Calculated properties

formula & space group & case & theory & remark & E$_{vac}$ − E$_{VBM}$ [eV] \\
\hline
TlCdBr$_{3}$(001) slab & Pnma & slab thickness = 22.8 Å & DFT-HSE06 & - & 6.84 \\
Hf$_{2}$ZrSiC$_{4}$(11-20) slab & P3m1 & slab thickness = 5.2 Å & DFT-PBEsol & - & 3.66 \\
BaCaTe4 & P4/nbm & (100) surface, 10.3 Å film & N12 & - & 4.33 \\
SnGe$_{4}$Si(010) slab & Cm & film thickness: 8.2 Å, termination: H & r2SCAN+D3(BJ) & - & 4.60 \\
PbGe2F6 & C2/m & (010) surface, 13.9 Å film & r2SCAN+rVV10 & - & 6.01 \\
In$_{6}$HgTe$_{4}$(110) slab & P-1 & slab thickness = 4.0 Å & r2SCAN+SOC & - & 4.81 \\
KPdH(100) slab & Cmcm & slab thickness = 10.9 Å & HISS+SOC & - & 3.86 \\
In2Ga6Se7S & Cm & sheet, 1 layer & PBEsol+D3(BJ) & doubtful & 5.54 \\
Li2AcBS4 & I-42m & (100) surface, 12.6 Å film & DFT-r2SCAN & - & 6.19 \\
SrAg$_{2}$Te$_{2}$(10-11) slab & P-3m1 & slab thickness = 3.5 Å & DFT-HSE06 & - & 4.59 \\
La$_{2}$CoCuO$_{6}$(11-20) slab & R-3 & slab thickness = 10.9 Å & DFT-r2SCAN & doubtful & 5.52 \\
Ti$_{2}$TeSe$_{6}$ & C2/m & two-dimensional (2D) nanosheet, 2L & rVV10 & - & 5.52 \\